ωB97M-V/SMD//B3LYP-D4 gives the second transition state in the aqueous cleavage of the Si-Si bond of SiH-Si under the dimer of a nine-atom cage cut from Si(100) and capped with H (a cluster model of silicon) by OH⁻ (3 further explicit waters, etchant at 1 mol/L, associative path; at this point: Si-Si breaks) a Si-Si Wiberg bond order (bond to the leaving group) of 0.26, an IAO atomic charge at the Si centre of 0.62 e and an intrinsic atomic orbital (IAO) charge of the departing silicon of -0.22 e.
GGA-PBEsol gives wurtzite Al₀.₇₅Sc₀.₂₅N in which Hf replaces 2.08% of the cations and C replaces 2.08% of the anions (fully relaxed Al₃₅Sc₁₂HfCN₄₇ supercell, one special quasi-random structure) a κ_⊥ (static, perpendicular to c, fixed strain) of 9.74 and a static dielectric constant along c at fixed strain of 13.74.
r2SCAN with semicore states predicts that a Ga atom (bonded to 4 O at 1.84 to 1.92 Å) in amorphous In-Ga-Zn oxide (In:Ga:Zn = 2:2:1) (defect-free, quenched sample 7) (remark: such values missed their lab check; a learned potential made the glass) has a ⁷¹Ga quadrupole coupling constant (C_Q) of -18.6 MHz.
r²SCAN gives As-substituted Si₃Ge (P-4m2, 2.08% of Si atoms replaced, dopant density 7.5×10²⁰ cm⁻³) (ordered alloy, periodic array of neutral dopants, site beside 2 Si and 2 Ge, at the undoped r2SCAN lattice, a competing form, moved to the site beside 4 Si, site symmetry -42m) (remark: not checked against measurements) an energy relative to the preferred form with site symmetry mm2 of 0.04 eV, an average As nearest-neighbor distance of 2.432 angstrom and a displacement Δr of As relative to the host lattice site of 0.00 angstrom.